Simulation summary

Q: What does SCAN give for In$_2$Cu$_2$Rh$_4$BC in I4/mmm, #139?
A: The computed band gap is 0.0 eV.

Q: What does r2SCAN give for Al$_3$In$_2$P$_5$ in R3m, #160 (biaxially strained by -0.75% in the (10$\bar{1}$0) plane)?
A: The computed band gap is 1.3 eV.

Q: What does r2SCAN+D3(BJ) give for C$_8$H$_{16}$N$_2$O$_8$S$_2$ in P$\bar{1}$, #2 (-0.5% [001] uniaxial strain)?
A: The computed band gap is 3.7 eV.

Task: estimate the RS-DDH result for C$_6$H$_4$F$_4$Br$_2$P$_2$ in P$\bar{1}$, #2.
Answer: computed band gap 5.0 eV

Task: estimate the HSE06 result for HgCdBeSe$_3$ in P3m1, #156 (biaxially strained by -1% in the (0001) plane).
Answer: computed band gap 1.2 eV

Task: estimate the B3LYP result for Hg6Zn4Se2TeS7 in Pm (on the lattice of Cd6Zn4Se2TeS7) (remark: doubtful).
Answer: computed band gap 0.5 eV

Task: estimate the PBEsol result for In7AlAs8 in Amm2 (on the lattice of In7AlSb8).
Answer: computed band gap 0.0 eV

Q: What does sX-LDA give for Ag$_2$CaSrO$_4$ in P$\bar{1}$, #2?
A: The computed band gap is 1.5 eV.

Task: estimate the HSE06 result for Ga$_2$BiAg$_3$Se$_6$ in I$\bar{4}$, #82.
Answer: computed band gap 1.7 eV

Task: estimate the HSE06 result for Ti$_2$La$_2$SiO$_9$ in C2/m, #12.
Answer: computed band gap 4.2 eV

Task: estimate the evGW@r2SCAN result for Zn$_2$HgCdSe$_4$ in Pm, #6.
Answer: computed band gap 1.4 eV

Q: What does HSE06 give for InMgF$_5$ in Immm, #71?
A: The computed band gap is 6.1 eV.

Task: estimate the PBEsol result for β-CrPO$_4$ in Cmcm, #63 (ferromagnetic configuration).
Answer: computed band gap 0.7 eV

Q: What does vdW-DF3-opt1 give for VAs$_2$ in I4/mmm, #139?
A: The computed band gap is 0.0 eV.

Q: What does HSE06 give for Mg2ZrTiO6 in R3 (+1% biaxial strain in the (11-20) plane)?
A: The computed band gap is 5.3 eV.

Task: estimate the LDA result for C3H9ClSi in P21/m (at 1.5 GPa).
Answer: computed band gap 5.8 eV